First-principles data

Task: estimate the CCSD(T)//ωB97X-D3(BJ) result for the protonolysis reaction Al(CH3)2Cl(g) + HBr(g) → Al(CH3)2Br(g) + HCl(g) (remark: the same calculation in ωB97M-V missed its lab check on activation energies; the saddle lies below the separated products; its basis overbinds saddles with such heavy atoms, so the barrier is probably too low).
Answer: enthalpy barrier at 298 K with respect to the free reactants on the singlet potential energy surface -8.0 kJ mol⁻¹

Q: What does ωB97M-V/SMD//B3LYP-D4 give for the Si–H bond-breaking reaction of the model silicon cluster SiH(SiH3)F-H with water in the aqueous phase (associative pathway in pure water, 3 extra explicit H2O) (remark: this method missed its lab check)?
A: The ΔG‡(25 °C, largest rise from reactants or any earlier minimum) is 72.9 kJ mol⁻¹ and the log10 of the Eyring rate constant per bond (s⁻¹) in pure water at 25 °C is 0.0.

Task: estimate the rev-vdW-DF2 result for H2O adsorbed on Ir(111) with a precoverage of 7.8 CO nm⁻² (surface cell area 1.03 nm²) (remark: this method missed its lab check on clean surfaces).
Answer: adsorption energy E_ads (negative = bound) -0.29 eV

Task: estimate the DD-RSH-CAM result for Rh on Ta's site in ferroelectric LiTaO3 (R3c) (remark: the carriers may be the host's own; a charge may not be stable; a further charge may be stable).
Answer: maximum stable charge state, q_max 3 e

Q: What does r²SCAN + T-matrix and Boltzmann transport give for a substitutional Te impurity in C (No. 227) (charge state +1, 1 unpaired electron, free-carrier scattering neglected) (remark: this method missed its lab check on dopants that give free carriers; leaves out scattering by the defect's spin or reorientation)?
A: The number density of defects degrading the 300 K lattice thermal conductivity by 10% is 8.1e+17 cm⁻³ and the number density of defects degrading the 300 K lattice thermal conductivity by 50% is 1.2e+19 cm⁻³.

Q: What does rev-vdW-DF2 give for the band of the Si-O stretch of OH bonded to Si (mixed with the motion of the slab's own bonds; bend of OH bonded to Si; the higher in wavenumber of 2 such; 7 modes per cell) at the reacting site before the step Zr-O-H* + HfCl4 → Zr-O-HfCl3* + HCl (earlier: ZrCl4 binds at O-H and loses Cl as HCl, then H2O replaces the grafted group's Cl with OH, releasing HCl (three times)) on α-cristobalite SiO2(101) surface with 4.9 single silanol groups per nm² (cell area 1.6 nm²) (remark: such values missed their lab check in r2SCAN+rVV10)?
A: The intensity-weighted centroid of the harmonic frequencies is 928 1/cm.

Q: What does r2SCAN give for ZrAl3 (I4/mmm) (D023 structure, in tension along [100], other stresses relaxed)?
A: The separation of the neighboring aluminum atoms pulled apart most under tensile loading to 0% strain is 2.944 Å, the separation of the neighboring aluminum atoms pulled apart most under tensile loading to 1% strain is 2.957 Å, the separation of the neighboring aluminum atoms pulled apart most under tensile loading to 2.5% strain is 2.975 Å, the separation of the neighboring aluminum atoms pulled apart most under tensile loading to 5% strain is 3.007 Å, the separation of the neighboring aluminum atoms pulled apart most under tensile loading to 7.5% strain is 3.041 Å and the separation of the neighboring aluminum atoms pulled apart most under tensile loading to 10% strain is 3.078 Å.

Q: What does PBEsol give for the band of the antisymmetric deformation of CH3 bonded to three Mo (the higher in wavenumber of 2 such; one mode per cell) at the reacting site after the step OMe* → O* + CH3* (earlier: OMe is adsorbed alone) on bare Mo(110) (1.1 nm² cell) (remark: not checked against measurements; the product may have lower forms)?
A: The surface-normal component of the infrared intensity per cell is 0.0 km/mol.

Q: What does PBEsol on HSE06 geometries give for the O vacancy complexed with substitutional C on the O site in monoclinic Ga2O3 (charge -1, spin 1/2, on the O site with 3 Ga at a mean 1.91 Å and the O site with 4 Ga at a mean 2.01 Å, about Cs symmetry, nucleus: C with 4 Ga at 1.93 to 1.96 Å, part of the defect, 4.1 Å from the atom with the most spin) (remark: this charge is never the stable one)?
A: The carbon-13 contact hyperfine coupling is 32.2 MHz, the ¹³C anisotropic hyperfine parameter b (A∥ = a + 2b) is 4.96 MHz and the N↑ − N↓ in the atom's Voronoi cell is 0.053 electrons.

Q: What does PBEsol ΔSCF on r²SCAN+rVV10 geometries give for a surface Hf atom (bonded to 7 O; 1.8 Å below the adsorbate-free surface's top heavy atom) beside intact adsorbed TaF5 on hydroxylated m-HfO2(-111) slab with 2.3 singly coordinated and 2.3 bridge-bonded OH groups per nm² of surface (adsorbed at an areal density of 0.76/nm²) (remark: its lab check passed, but had no case like this; partly dissociated, with a bond stretched by over 18%; its calibration, in a metal, may not carry over; a bond of the surface opens; less sure for a transition metal in a compound)?
A: The Hf 4f7/2 binding energy (referenced to the vacuum level of the adsorbate-free surface, calibrated to one measured line) is 20.96 eV.

Q: What does HSE06 band edges on the r²SCAN+rVV10 line-up give for the LaNiO3(001)/Pca2_1-ZrO2(001)/LaNiO3(001) heterostructure in short circuit with LaO electrode termination at both interfaces (8 cation monolayers, strained cubic perovskite LaNiO3 fitted to the film, sharp single-domain model, polarization zero in cubic fluorite) (remark: this method missed its lab check; the electrode is strained by up to 5.7%; an electrode reconstructed)?
A: The electron SBH at the interface on the tail side of the polarization vector is 3.12 eV, the electron barrier Φ_e at the interface with positive bound polarization charge is 2.75 eV, the depth of the valence-band maximum below the electrode Fermi level (P away from the interface) is 2.39 eV and the Φ_p (P pointing toward the interface) is 2.76 eV.

Q: What does HSE06//r²SCAN+rVV10 give for one V adatom on unpassivated Si(100) with buckled Si–Si dimers in a p(2×2) arrangement (remark: the same calculation in r2SCAN+rVV10 missed its lab check on barriers; the adatom is metastable, as it's lower once it enters or rearranges the surface; it lies within the top layers, so is no ordinary adatom; assumes that the spin changes freely along the path; functionals disagree on its spin)?
A: The lowest-barrier direction's hop activation energy is 0.528 eV.